ScGaAl<sub>2</sub>N<sub>4</sub> (space group P4mm, No. 99) by HSE -> calculated VBM–CBM gap 1.93 eV
GeSi<sub>3</sub>C<sub>3</sub>Sn (space group P3m1, No. 156), at 12 GPa by GFN1-xTB (tight binding) -> calculated VBM–CBM gap 0.00 eV
Li<sub>2</sub>SnMoO<sub>6</sub> (space group R3, No. 146) by GW (G₀W₀@PBE) -> calculated VBM–CBM gap 3.37 eV
Ge2SbInS5 (space group P3m1) by HSE -> calculated VBM–CBM gap 1.00 eV
orthorhombic CaCl<sub>2</sub> (space group Pnnm, No. 58) by PBE0 -> calculated VBM–CBM gap 7.76 eV; vs lab value: band gap = 10.5 eV (single crystal, XPS and quantum yield)
ZrSiO<sub>4</sub> (space group P2<sub>1</sub>, No. 4), on the lattice of ZrTiO4 by LDA -> calculated VBM–CBM gap 4.07 eV; vs lab value: unstrained ZrSiO4 (amorphous): band gap = 6.0 eV
GaS, 2D sheet, -0.75% uniaxial strain in its plane, at right angles to a shortest lattice vector by WC -> calculated VBM–CBM gap 2.44 eV
In<sub>4</sub>Al<sub>2</sub>P<sub>3</sub>Sb<sub>3</sub> (space group P3m1, No. 156), +2.25% uniaxial strain along [0001] by GGA-PBEsol -> calculated VBM–CBM gap 0.00 eV